ordered SrTe$_{0.25}$Se$_{0.75}$ in Pmmm was studied in r2SCAN meta-GGA (remark: without LO-TO splitting), where its ω$_{max}$(Γ) equals 166 cm-1. Within r2SCAN meta-GGA, TaNbRu4Pt2 in I4/mmm (remark: without LO-TO splitting) is found to have an ω$_{max}$(Γ) of 245 cm-1. Within DFT (PBEsol), Zn$_{3}$PCl$_{3}$ in Pm (remark: without LO-TO splitting) is found to have an ω$_{max}$(Γ) of 410 cm-1. PtTe5 in Cmmm (at 3 GPa) was studied in r2SCAN+rVV10 (remark: without LO-TO splitting), where its ω$_{max}$(Γ) equals 166 cm-1. cotunnite-type lead bromide (at 6 GPa) was studied in DFT (PBEsol) (remark: without LO-TO splitting), where its ω$_{max}$(Γ) equals 162 cm-1. Within PET-OMat-S (machine-learned potential), PbWO$_{5}$ in Cm (remark: without LO-TO splitting) is found to have an ω$_{max}$(Γ) of 849 cm-1. MAX-phase V$_{2}$GaC (+3.6% uniaxial strain along [11-20], other dimensions held) was studied in DFT (PBEsol) (remark: without LO-TO splitting), where its ω$_{max}$(Γ) equals 718 cm-1. Fe$_{4}$Co$_{5}$ in I4/mmm (on the lattice of Fe4Pd5) was studied in r2SCAN meta-GGA (remark: without LO-TO splitting), where its ω$_{max}$(Γ) equals 185 cm-1. Within HSE06 hybrid DFT, TaSi$_{4}$C$_{4}$Sn in P3m1 (remark: without LO-TO splitting) is found to have an ω$_{max}$(Γ) of 933 cm-1. Pd$_{4}$Ag in R$\bar{3}$m was studied in EAM (force field) (remark: without LO-TO splitting), where its ω$_{max}$(Γ) equals 206 cm-1. Within r2SCAN meta-GGA, HfNi$_{2}$Si$_{2}$ in I4/mmm (on the lattice of TiNi2Si2) (remark: without LO-TO splitting) is found to have an ω$_{max}$(Γ) of 540 cm-1. Within DFT (PBEsol), ordered Mo$_{0.25}$W$_{0.75}$ in Immm (remark: without LO-TO splitting) is found to have an ω$_{max}$(Γ) of 253 cm-1. PbTi$_{2}$SnO$_{6}$ in Amm2 (+3.6% biaxial strain in the (001) plane, other dimensions held) was studied in DFT (PBEsol) (remark: without LO-TO splitting), where its ω$_{max}$(Γ) equals 830 cm-1. ZrNi$_{2}$P$_{2}$ in P$\bar{3}$m1 was studied in DFT (PBEsol) (remark: without LO-TO splitting), where its ω$_{max}$(Γ) equals 384 cm-1. Cd$_{4}$SbAsBr$_{2}$ in I$\bar{4}$ was studied in PET-OMat-S (machine-learned potential) (remark: without LO-TO splitting), where its ω$_{max}$(Γ) equals 219 cm-1. Within PET-OMat-S (machine-learned potential), ScIrGa$_{2}$ in Cmcm (at 1.5 GPa) (remark: without LO-TO splitting) is found to have an ω$_{max}$(Γ) of 228 cm-1.